hybrid DFT (HSE06) gives In4AlSb5 (I-4m2) a calculated direct band gap of 0.629 eV.
DFT-PBEsol predicts that CaY2AlO (P4/mmm) has a bulk modulus K of 80 GPa.
PET-OMat-S (machine-learned potential) gives a neutral Zr-on-Cu antisite in ZrRhCuSi2 (I-4m2) (25-atom cell, from the pure elements) a defect formation enthalpy ΔHf of 0.64 eV.
DFT-PBEsol gives a neutral O vacancy in Ra2VNbO6 (Fm-3m) (30-atom cell, chemical potentials of the pure elements) (remark: not the ground state) a defect formation enthalpy ΔHf of 5.56 eV.
DFT-PBEsol gives the (100) surface plane of TaIrO4 (C2/m) (17.8 Å thick) an ionisation energy of 6.22 eV.
r²SCAN-L predicts that a neutral In-on-Ga antisite (site 1 of 2) in InGa3Al2N6 (P2) (24-atom cell, from the pure elements) (remark: doubtful: it includes the strain energy of another functional's geometry) has a defect formation enthalpy ΔHf of 1.53 eV.
DFT (r2SCAN) gives Ta on the Ca site in davemaoite (calcium metasilicate) (Pm-3m) (sublattice concentration 1/8) a net magnetic moment of the simulation cell (spin only) of 2.926 μB and a maximum spin magnetic moment on a single atom of 1.967 μB.
DFT-PBEsol gives the (110) surface plane of MgNi2Ga (P4/mmm) (6.2 Å thick) a calculated bandgap energy of 0.00 eV.
DFT (r2SCAN) gives MoO2 (Fm-3m) an a-axis length of 4.924 angstrom.
DFT (r2SCAN) predicts that RuRh4 (C2/m) has a θD from elastic constants of 518.4 K. In the lab, Rh0.8Ru0.2 (alloy, Fm-3m) shows a Debye temperature of 454.7 K (calorimetric, from 1.4 to 4.2 K data, low-temperature specific heat).
OFR2 predicts that a neutral N interstitial in La2Cr2C3 (C2/m) (28-atom cell) has a mean density of states in a window of roughly ±0.4 eV centred on EF of 0.672 states/eV per atom.
hybrid DFT (HSE06) gives a neutral Sb vacancy (site 4 of 7) in InGa3Al3Sb7 (P1) (28-atom cell, chemical potentials of the pure elements) (remark: doubtful: it includes the strain energy of another functional's geometry) a defect formation enthalpy ΔHf of 3.42 eV.
DFT (LDA) predicts that the (11-20) surface plane of SrGaSiH (P3m1) (8.3 Å thick) (remark: doubtful: it includes the strain energy of another functional's geometry) has a surface formation energy of 1.04 J/m2.
hybrid DFT (HSE06) gives the (100) surface plane of Pt4ZnAl3 (I4/mmm) (8.0 Å thick) (remark: doubtful: it includes the strain energy of another functional's geometry) a surface formation energy of 1.47 J/m2.
LAK predicts that CaIrAl3Ga3 (P4mm) (remark: doubtful: it includes the strain energy of another functional's geometry) has a ΔHf of -0.46 eV/atom.
SCAN+rVV10 gives SrIrIn2 (Cmcm) a mean density of states in a window of roughly ±0.2 eV centred on EF of 0.482 states/eV per atom.